Computed values

| Compound | Space group | Theory | Remark | Result |
|---|---|---|---|---|
| Zn4As2Se | Cmcm | r2SCAN | - | mean electron effective mass 0.18 m_e |
| Sr₂PdCuIn₄ | Amm2, #38 | r2SCAN | - | absorption of a small sphere in water (400 to 700 nm) 18 μm²/μm³; absorption of a small sphere in water (700 to 1350 nm) 6.2 μm²/μm³ |
| Mg(ClO₄)₂·4H₂O | C2/m, #12 | r²SCAN+rVV10 shifted to the HSE06 gap | - | refractive index at 589 nm (at 11° from a) 1.50; refractive index at 589 nm (at 11° from c) 1.52; refractive index at 589 nm (along b) 1.54 |
| Cs₅RbH₆ | C2/m, #12 | r²SCAN with spin–orbit coupling | - | valence spin splitting 0.00 meV; valence spin splitting coefficient α 0.00 eV Å; conduction spin splitting 0.00 meV; conduction spin splitting coefficient α 0.00 eV Å |
| LaNi₂Al₅ | Immm, #71 | r2SCAN | - | elastic constant (C11) 195 GPa; elastic constant (C12) 72.3 GPa; elastic constant (C13) 40.9 GPa; elastic constant (C22) 189 GPa; elastic constant (C23) 73.6 GPa; elastic constant (C33) 165 GPa |
| Ba₂AgAuBi₂ | P6̄m2, #187 | r²SCAN+rVV10 | - | states at the Fermi level 0.031 per eV per atom |
| Sc₂ZrCu₄Si₄ | Immm, #71 | r2SCAN | - | reflectance (450 nm) 50 %; reflectance (550 nm) 53 %; reflectance (633 nm) 48 %; reflectance (650 nm) 47 % |
| CBr₃F | Pnma, #62 | r²SCAN with spin–orbit coupling | - | valence spin splitting 0.00 meV; valence spin splitting coefficient α 0.00 eV Å; conduction spin splitting 0.00 meV; conduction spin splitting coefficient α 0.00 eV Å |
| CaFe2O4-type BaHo₂O₄ | - | r2SCAN | - | mean electron effective mass 0.63 m_e |
| NaLaTeS | R3̄m, #166 | r²SCAN+rVV10 | - | electrons per atom (filled shells, La 5d) 1.7; electrons per atom (filled shells, La 4f) 0.2; band centre from the valence band top (filled shells, La 4f) -1.16 eV; electrons per atom (filled shells, Te 5s) 1.8; band centre from the valence band top (filled shells, Te 5s) -9.52 eV; electrons per atom (filled shells, Te 5p) 5.0 |
| Rb(N2)(N3) | Pmmn | r²SCAN+rVV10 | - | nearest neighbours (N–N) 1.10 Å; nearest neighbours (Rb–N) 2.96 Å |
| YIn | Cmcm, #63 | r2SCAN | - | nearest neighbours (In–In) 2.90 Å; nearest neighbours (Y–In) 3.19 Å |
| LaNiSi₃ | Cmmm, #65 | r2SCAN | - | interband ε2 (0.5 eV) 37; interband ε2 (0.75 eV) 26; interband ε2 (1 eV) 22; interband ε2 (1.25 eV) 23; interband ε2 (1.5 eV) 24; interband ε2 (2 eV) 20 |
| Zr₆GeP₂ | P6̄2m, #189 | r2SCAN | metallic, and in good metals electrons carry most of the heat | bulk over shear modulus 1.78; longitudinal sound speed 6.09 km/s; transverse sound speed 3.45 km/s; mean sound speed 3.83 km/s; Debye temperature 426 K; minimum lattice thermal conductivity 1.0 W/(m K) |
| CsNaTe | P4/nmm | r²SCAN with spin–orbit coupling | - | valence spin splitting 0.00 meV; valence spin splitting coefficient α 0.00 eV Å; conduction spin splitting 0.00 meV; conduction spin splitting coefficient α 0.00 eV Å |
| Sr₅Ca₆La | Immm, #71 | r2SCAN | With all its spins parallel, the crystal lies 14 meV per spin above this order in r2SCAN, which is far less than in the model. So its spins don't follow the model, and none of these values can be relied on | mean spins with what they induce (La) 2.31 μB |